Calculated properties

Q: What does r2SCAN give for Ag2As2S7 in C2/m?
A: The density of states N(E) averaged over approximately E_F ± 0.4 eV is 0.562 states/eV per atom.

Q: What does HSE06 give for magnesium sulfide in No. 216?
A: The heat of formation is -1.6 eV per atom.
When MgS (Fm-3m) is measured, the formation enthalpy is -346 kJ/mol, or -1.793 eV/atom (298.15 K).

Q: What does SevenNet-l3i5 (machine-learned potential) give for TiNb2Mo9 in Immm (remark: without LO-TO splitting)?
A: The highest-frequency Γ mode without LO–TO splitting is 226 cm^-1.

Task: estimate the PBEsol result for SrMgHg2In2 in P-3m1 (remark: without LO-TO splitting).
Answer: highest-frequency Γ mode without LO–TO splitting 169 cm^-1

Q: What does PET-OMAD-S (machine-learned potential) give for CdHfF₆ in No. 123 (P4/mmm atomic arrangement with 67% mixed pairs)?
A: The energy relative to the ordered Fm3̄m structure is 56.34 meV/atom.

Task: estimate the LDA (VWN) result for aluminum in No. 191.
Answer: calculated E_gap 0.0 eV
As measured, Al (phase not stated) has a band gap of 0 eV (a metal, no gap).

Task: estimate the rSCAN result for Nb₂Co in No. 164.
Answer: density of states N(E) averaged over approximately E_F ± 0.2 eV 0.757 states/eV per atom, near-E_F spin polarization 25.56 % and highest spin magnetic moment among all atomic sites 1.573 Bohr magnetons

Task: estimate the r2SCAN+D3(BJ) result for Nb3TeI7 in P3m1 (-0.8% uniaxial strain along [11-20]) (remark: doubtful).
Answer: hole effective mass (harmonic mean over directions) 2.086 m_e

Task: estimate the r2SCAN result for SbAlPAs in Cm.
Answer: heat of formation -0.1 eV per atom

Q: What does PBEsol give for Eu₂InBi₅ in No. 139 (remark: not the ground state)?
A: The second-order elastic constant C13 is 44.72 GPa, the second-order elastic constant C33 is 56.79 GPa, the second-order elastic constant C44 is 25.09 GPa, the highest spin magnetic moment among all atomic sites is 6.807 Bohr magnetons, the Poisson's ratio (Hill) is 0.359 and the longitudinal wave velocity of the polycrystalline aggregate is 2.616 km s⁻¹.

Task: estimate the sX-LDA result for InNF in C2/m (remark: doubtful: it relaxed to a cell whose proportions differ from the given one's by over 8%).
Answer: calculated minimum vertical band gap 2.514 eV and hole effective mass (harmonic mean over directions) 0.953 m_e

Task: estimate the PBEsol result for BaScGeF in No. 129.
Answer: volume 25 A^3/atom

Q: What does AM05 give for VMn₂Ge in No. 123 (+2.4% equibiaxial strain in (100), other strain components zero)?
A: The density of states N(E) averaged over approximately E_F ± 0.2 eV is 0.790 states/eV per atom, the average v_F is 2.173 10⁵ m/s, the near-E_F spin polarization is -76.80 % and the highest spin magnetic moment among all atomic sites is 0.694 Bohr magnetons.

Task: estimate the optB88-vdW result for arsenic pentasulfide in No. 12.
Answer: hole effective mass (harmonic mean over directions) 0.703 m_e

Task: estimate the LAK result for Cd₅Zn₂Se₇ in No. 160 (biaxial ε_∥ = +1.5%, (0001) plane).
Answer: calculated E_gap 1.4 eV

Q: What does MACE-MPA-0 (machine-learned potential) give for Nb₂Co₂GaBi in No. 122 (remark: without LO-TO splitting)?
A: The highest-frequency Γ mode without LO–TO splitting is 253 cm^-1.